Compound & Symmetry & Case & experiment & Method & Remark & Result \\
\hline
CuGaTe2 & P3m1 & - & CuGaTe2 (I-42d): formation enthalpy = -168.2 kJ/mol & PET-OMat-S (machine-learned potential) & - & formation energy -0.23 eV per atom \\
Hg$_2$Zn$_2$S$_3$Se & Cm & - & - & TM & - & hole mass (harmonic mean over directions) 0.204 m_e \\
ScZnGa5 & P4/mmm & neutral Zn vacancy, 28-atom cell, from the pure elements & - & PET-OMat-S (machine-learned potential) & - & formation energy -0.19 eV \\
MgYCuP$_2$ & P3m1 & - & - & PET-OMat-S (machine-learned potential) & - & volume 19.1 Å³ per atom \\
Co2Si & Pnma & - & - & HISS & - & density of states within about 0.4 eV of the Fermi level 0.164 states/eV per atom; spin polarisation near the Fermi level 28.11 %; largest spin moment on one atom 1.568 μB \\
Ta$_4$Al$_5$ & I4/mmm & neutral aluminum vacancy (V$_{Al}$) (next to 8 Al and 4 Ta), 27-atom cell, Ta-rich & - & DFT-PBEsol & - & formation energy 1.49 eV \\
MgHgS$_2$ & Pmc2$_1$ & (010) facet, 14.0 Å film & - & DFT-r2SCAN & - & surface energy 0.25 J/m² \\
ScInTe$_2$ & R$\bar{3}$m & - & - & N12 & doubtful: it includes the strain energy of another functional's geometry & formation energy -0.72 eV per atom \\
LuNiAl$_2$ & Cmcm & (001) facet, 10.2 Å film & - & DFT-r2SCAN & - & surface energy 1.97 J/m² \\
WMn$_2$Si & Fm$\bar{3}$m & (110) facet, 10.1 Å film & - & WC & - & net magnetic moment 0.27 μB per atom \\
Pd$_3$As & P1 & neutral arsenic vacancy (V$_{As}$), 32-atom cell, Pd-rich & - & DFT-PBEsol & - & formation energy 0.96 eV \\
Ca$_2$Zn$_{11}$CuGe$_4$ & I4/mmm & - & - & N12 & doubtful: it includes the strain energy of another functional's geometry & energy of mixing from CaCu6Ge2 and CaZn6Ge2 in the P4/mmm structure -15.68 meV/atom \\
Pt$_4$Cu$_5$ & I4/mmm & - & - & WC & doubtful: it includes the strain energy of another functional's geometry & formation energy -0.10 eV per atom \\
BaAuGe & P6$_3$/mmc & neutral germanium vacancy (V$_{Ge}$), 24-atom cell & - & DFT-r2SCAN & - & density of states within about 0.4 eV of the Fermi level 0.622 states/eV per atom \\
K$_2$H$_6$SnO$_6$ & R$\bar{3}$ & neutral hydrogen vacancy (V$_{H}$), 60-atom cell, from the pure elements & - & DFT-r2SCAN & - & formation energy 2.92 eV \\
NaAgV$_2$O$_4$F$_4$ & P2/c & substitutional zirconium impurity at the vanadium site (Zr$_{V}$), 1 in 8 & - & r2SCAN+D3(BJ) & - & net spin moment of the cell 1 μB; largest spin moment on one atom 0.342 μB \\